Formula & Symmetry & System & Theory & Remark & Result \\
\hline
an intermediate of the gas-phase ligand exchange Rh(C2H4)2Cp + Al(CH3)3 → Rh(C2H4)2(CH3) + Al(CH3)2Cp & - & singlet, with both the old and the new bonds & ωB97X-D3(BJ) & - & r(Al–C) for the bond made in the reaction 2.16 angstrom; MBO of the Al–C bond that forms in the reaction 0.73 \\
Si$_{0.5}$Ge$_{0.5}$(100)-(2×1):Cl (1 Cl per dimer atom) & - & reaction Cl* + Si2H6 → H* + SiH2(SiH3)Cl, cell footprint 1.22 nm² & r2SCAN+rVV10 & not checked against measurements; one random arrangement of the alloy & ΔE, separated reactants → adsorbed products -0.18 eV; reaction energy between isolated reactants and isolated products -0.01 eV; gaseous product desorption energy 0.17 eV \\
surface reaction CH$_{2}$C(O)CHC(C)O_ads → CHC(O)CHC(C)O_ads + H_ads on single-crystal Rh(211) & - & - & harmonic transition-state theory on RPBE//rev-vdW-DF2 & - & log10(k$_{1}$/s⁻¹), forward step, T = 200 °C 2.9; log10(k$_{1}$/s⁻¹), forward step, T = 300 °C 4.7; log10(k$_{1}$/s⁻¹), forward step, T = 400 °C 6.0; log₁₀(k_−1/s⁻¹), reverse step, per site with θ = 1 for each reacting adsorbate, T = 300 °C 6.9 \\
InAs & P63mc & inversion domain boundary of the type IDB* on (11-20), repeated every 30 Å & HSE06 on r2SCAN geometries & not checked against measurements & theoretical band gap of the perfect crystal 0.387 eV \\
Cr-doped tetragonal (P42/nmc) ZrO$_{2}$ with Cr on 18.8% of cation sites and compensating vacancies on 4.69% of O sites & - & zero pressure, one Zr$_{26}$Cr$_{6}$O$_{61}$ SQS & r2SCAN+rVV10 & not checked against measurements; the tetragonal cell is distorted, and is tetragonal only on average & shortest pseudocubic lattice parameter 5.044 angstrom; b$_{pc}$ (a$_{pc}$ ≤ b$_{pc}$ ≤ c$_{pc}$) 5.073 angstrom; longest edge of the pseudocubic cell 5.102 angstrom \\
clean AlN(10-10) surface & - & surface Al atom (bonded to 3 N, and to C of the adsorbate; level with the adsorbate-free surface's top heavy atom) beside intact adsorbed AlMe2Cl, surface coverage 1.08 nm⁻² & HSE06 ΔSCF on r2SCAN+rVV10 geometries & its lab check passed, but had no case like this; at best metastable, as a reacted form is lower & E$_{B}$(Al 2p3/2) − E$_{B}$(substrate Al 2p3/2) 0.80 eV \\
amorphous SiO$_{2}$ with 4.1 OH per nm², carrying the product of O-H* + MoOCl$_{4}$ → O-MoOCl$_{3}$* + HCl & - & H2 adsorbed, 1.45 nm² supercell, gas pressure 10 Pa & transition-state theory on HSE06-D3(BJ)//r2SCAN+rVV10 & not checked against measurements; one patch of a glass that a learned potential made; the slab has a lower form & lg θ$_{eq}$ for molecular adsorption at 250 °C, with no reactions considered -6.6 \\
vacant O site near the junction of Si$_{4}$O$_{5}$N$_{2}$ with the (001) surface of Si & - & 0.8 Å into the amorphous Si4O5N2 from interface 1, total charge 0, reaction: among the atoms of Si-Si + H2, a step that breaks H-H and forms Si-H and Si-H & r2SCAN+rVV10 & one path at one site in one model; not checked against measurements & energy of the final state relative to the initial state -1.99 eV \\